Computed values

## Sn₂HgSeTe₂ (I4/mmm)
HSE06 results
D(E) averaged from about 0.2 eV below to about 0.2 eV above E_F: 0.124 states/eV per atom

## Sr3Zn4Si2 (C2/m), at 1.5 GPa
PBEsol results
D(E) averaged from about 0.2 eV below to about 0.2 eV above E_F: 0.426 states/eV per atom

## Co₃Cu₂AgIn₂ intermetallic (R3m)
r2SCAN results
D(E) averaged from about 0.2 eV below to about 0.2 eV above E_F: 0.522 states/eV per atom
electron spin polarization in an energy window around E_F: -43.68 %
largest on-site spin moment: 1.796 μB

## In₂Sb₂S₃Te₃ (P2/m)
LDA results
remark: doubtful
D(E) averaged from about 0.2 eV below to about 0.2 eV above E_F: 0.263 states/eV per atom

## TiTa2NiSi4 (Pmm2), at 1.5 GPa
PBEsol results
D(E) averaged from about 0.2 eV below to about 0.2 eV above E_F: 0.656 states/eV per atom

## Fe2CuAlC (P4/mmm)
PBEsol+SOC results
D(E) averaged from about 0.2 eV below to about 0.2 eV above E_F: 0.866 states/eV per atom
largest on-site spin moment: 0.559 μB
largest magnitude of the atomic orbital moment μ_L: 0.016 μB

## Mg₂Ir₂Ga₃ intermetallic (C2/m), -1.2% (001) biaxial strain
LDA results
D(E) averaged from about 0.2 eV below to about 0.2 eV above E_F: 0.357 states/eV per atom

## indium gold aluminum germanide (In₃AuAl₃Ge₂) (P6̄2m)
LDA results
remark: doubtful
D(E) averaged from about 0.2 eV below to about 0.2 eV above E_F: 0.375 states/eV per atom

## Ta₈Co intermetallic (I4/mmm), -3% biaxial strain in (001), no Poisson relaxation
r2SCAN+rVV10 results
D(E) averaged from about 0.2 eV below to about 0.2 eV above E_F: 0.726 states/eV per atom
strain energy: 48.90 meV atom⁻¹
avg. in-plane stress (+ = tension): -16.55 GPa

## Mn₆CN₂ (P3̄1m), at 10 gigapascals
HSE06 results
D(E) averaged from about 0.2 eV below to about 0.2 eV above E_F: 0.343 states/eV per atom
electron spin polarization in an energy window around E_F: -42.41 %
largest on-site spin moment: 3.251 μB

## MgSc₄Co₅ intermetallic (P4/mmm), at the lattice parameters of MgV₄Co₅
MS0 results
remark: doubtful
D(E) averaged from about 0.2 eV below to about 0.2 eV above E_F: 0.255 states/eV per atom

## Zr₂Co₃Ni intermetallic (R3̄m)
r2SCAN+SOC results
D(E) averaged from about 0.2 eV below to about 0.2 eV above E_F: 1.222 states/eV per atom

## TiB (Pnma), +2.4% biaxial strain in the (010) plane, other dimensions held
mBEEF results
D(E) averaged from about 0.2 eV below to about 0.2 eV above E_F: 0.499 states/eV per atom

## La3AgN3 (P4/mmm)
LDA results
D(E) averaged from about 0.2 eV below to about 0.2 eV above E_F: 0.327 states/eV per atom

## Ni₃Pd₂Cu intermetallic (P3̄m1), at 3 gigapascals
LDA results
D(E) averaged from about 0.2 eV below to about 0.2 eV above E_F: 1.525 states/eV per atom
electron spin polarization in an energy window around E_F: -69.87 %
largest on-site spin moment: 0.792 μB

## In₄GeTe₃ (I4/mmm)
PBEsol results
D(E) averaged from about 0.2 eV below to about 0.2 eV above E_F: 0.337 states/eV per atom